DFT (LDA) predicts that monoclinic CsVSe2 (cesium vanadium selenide) (C2/c) has a net spin moment of 0.2 μB per atom.
DFT-HSE06 predicts that substitutional Cd on the Ga site (4-fold site) in orthorhombic Ca2Ga2O5 (calcium gallium oxide) (Ima2) (x_Cd = 25%) (remark: doubtful: the run may have ended in a false, metastable or unconverged electronic or spin state) has a calculated widest gap in the density of states around E_F of 3.133 eV and a calculated energy gap between occupied and unoccupied states of 0.000 eV.
r2SCAN+SOC predicts that the (110) surface of RuSn (Pm-3m) (13.6 Å film) has an E_vac − E_F of 4.6 eV.
DFT-HSE06 predicts that a (100) film of Ti6RuFe intermetallic (~11 Å thick ({110} of the parent tetragonal lattice), outermost Fe replaced by Co) has an electronic density of states near the Fermi level (within about 0.2 eV) of 0.742 states/eV per atom.
DFT-HSE06 predicts that Cl substituting for O (site 2 of 4) in IrBi3O7 (Cmcm) (1 in 28) has a substitution energy E_sub of 1.2 eV.
DFT-HSE06 gives monoclinic Sr2Nb2O7 (strontium niobium oxide) (C2/m) a ΔE_f of -3.0 eV atom⁻¹.
DFT-r2SCAN predicts that orthorhombic Nb3HfV2GeSi2 (Amm2) has a volume per atom of 16 Å³ per atom.
DFT-PBEsol predicts that the (100) surface plane of tetragonal AgCuSb (silver copper antimonide) (I4/mmm) (4.2 Å slab) has an electronic density of states near the Fermi level (within about 0.2 eV) of 0.349 states/eV per atom.